Calculations on Ti3Ru2Al (P4/mmm, no. 123) (in the Ti3Cu2Al lattice) with HSE06 yield a bulk modulus of 170 GPa.
Calculations on UPtCu4 (F-43m, no. 216) with r2SCAN yield a bulk modulus of 180 GPa.
With SevenNet-0 (machine-learned potential), we obtain for Zr2Ag2Tl3Sn (Fmmm, no. 69) a bulk modulus of 77 GPa.
Calculations on B2PSb (I-42d) (on the lattice of B2PAs) with PET-MAD-S 1.6 (machine-learned potential) yield a bulk modulus of 235 GPa.
Calculations on PtAgCuAl (Pmmm, no. 47) with PET-OMat-S (machine-learned potential) yield a bulk modulus of 145 GPa.
With PBEsol, we obtain for KPtO6I (P312, no. 149) a bulk modulus of 58 GPa.
Calculations on NbPtS3Se (P3m1, no. 156) with r2SCAN+rVV10 yield a bulk modulus of 46 GPa.
Calculations on EuCo4P3 (P4/mmm, no. 123) (in the EuCu4P3 lattice) with PBEsol yield a bulk modulus of 69 GPa.
Calculations on La4TaAs2Te (P2/m, no. 10) with HSE06 (remark: doubtful: the run may have ended in a false, metastable or unconverged electronic or spin state) yield a bulk modulus of 58 GPa.
Calculations on L21 VNi2Al with PET-OMat-S (machine-learned potential) yield a bulk modulus of 180 GPa.
Calculations on Pt3Ag5 (Cmmm, no. 65) with PBEsol yield a bulk modulus of 170 GPa.
Calculations on LuNi2TaO6 (R3, no. 146) with HSE06 yield a bulk modulus of 177 GPa.